{"compound": "c-In2O3", "system": "Na(In), on the 24d site with 6 O neighbours at a mean 2.19 Å, with the pure elements as reservoirs", "method": "HSE06", "remark": "not checked against measurements", "formation energy with the Fermi level at midgap [eV]": 3.95, "stable charge state q at midgap EF [e]": 0.00, "formation energy at the VBM for charge state +2 [eV]": 2.56, "formation energy at the VBM for charge state +1 [eV]": 2.71, "formation energy at the VBM for charge state 0 [eV]": 3.95, "formation energy at the VBM for charge state -2 [eV]": 7.08}
{"compound": "cubic AsGa", "system": "N(As), with the pure elements as reservoirs", "method": "r2SCAN with HSE06 band edges", "remark": "not checked against measurements", "formation energy with the Fermi level at midgap [eV]": 1.41, "stable charge state q at midgap EF [e]": 0.00}
{"compound": "4H-CSi", "system": "Ca(C), on the 2b site with 4 Si neighbours at a mean 1.88 Å, with the pure elements as reservoirs", "method": "HSE06", "remark": "not checked against measurements", "formation energy with the Fermi level at midgap [eV]": 10.42, "stable charge state q at midgap EF [e]": 2, "formation energy at the VBM for charge state +4 [eV]": 5.81, "formation energy at the VBM for charge state +3 [eV]": 6.27, "formation energy at the VBM for charge state +2 [eV]": 7.28, "formation energy at the VBM for charge state +1 [eV]": 8.91}
{"compound": "HfO4Zr", "space_group": "P-1", "system": "Mg(Hf), an ordered alloy, with the pure elements as reservoirs", "method": "rev-vdW-DF2 with HSE06 band edges", "remark": "not checked against measurements", "formation energy with the Fermi level at midgap [eV]": 4.18, "stable charge state q at midgap EF [e]": -2}
{"compound": "C", "space_group": "Fd-3m", "system": "interstitial Cr, with the pure elements as reservoirs", "method": "rev-vdW-DF2 with HSE06 band edges", "remark": "a lower state may be missing; not checked against measurements", "formation energy with the Fermi level at midgap [eV]": 14.78, "stable charge state q at midgap EF [e]": 0.00}
{"compound": "alpha-OSn", "space_group": "P4/nmm", "system": "Be(Sn), with the pure elements as reservoirs", "method": "rev-vdW-DF2 with HSE06 band edges", "remark": "an unsure finite-size correction; not checked against measurements", "formation energy with the Fermi level at midgap [eV]": -1.18, "stable charge state q at midgap EF [e]": 0.00}
{"compound": "Al3N4Y", "space_group": "Cm", "system": "Sb(Al), an ordered alloy, on the 2a site with 4 N neighbours at a mean 1.96 Å, with the pure elements as reservoirs", "method": "rev-vdW-DF2 with HSE06 band edges", "remark": "not checked against measurements", "formation energy with the Fermi level at midgap [eV]": 4.54, "stable charge state q at midgap EF [e]": 0.00}
{"compound": "cristobalite-like GeSe2", "space_group": "I-42d", "system": "Mo(Ge), in the growth that favours it most, with chemical potentials relative to the elements of -1.42 eV for Mo and -0.06 eV for Ge", "method": "r2SCAN+rVV10 with HSE06 band edges", "remark": "not checked against measurements", "formation energy with the Fermi level at midgap [eV]": 2.13}
{"compound": "tetragonal BaO3Ti", "space_group": "P4mm", "system": "Si(Ba), with the pure elements as reservoirs", "method": "rev-vdW-DF2 with HSE06 band edges", "remark": "the perfect host is probably unstable at 0 K; not checked against measurements", "formation energy with the Fermi level at midgap [eV]": 2.42, "stable charge state q at midgap EF [e]": 2}
{"compound": "ferroelectric LiO3Ta", "system": "Mo(i), with the pure elements as reservoirs", "method": "HSE06", "remark": "a lower state may be missing; the guest may have taken a host atom's site; a hybrid suits this metal reservoir poorly; not checked against measurements", "formation energy with the Fermi level at midgap [eV]": -1.10, "stable charge state q at midgap EF [e]": 4, "formation energy at the VBM for charge state +5 [eV]": -14.72, "formation energy at the VBM for charge state +4 [eV]": -12.07, "formation energy at the VBM for charge state +3 [eV]": -9.02, "formation energy at the VBM for charge state +2 [eV]": -4.81}
{"compound": "anatase O2Ti", "system": "Ni(i), with the pure elements as reservoirs", "method": "r2SCAN with HSE06 band edges", "remark": "a lower state may be missing; not checked against measurements", "formation energy with the Fermi level at midgap [eV]": -1.18, "stable charge state q at midgap EF [e]": 2}
{"compound": "corundum (Al2O3)", "system": "Pt(Al), with the pure elements as reservoirs", "method": "rev-vdW-DF2 with HSE06 band edges", "remark": "not checked against measurements", "formation energy with the Fermi level at midgap [eV]": 9.03, "stable charge state q at midgap EF [e]": 1}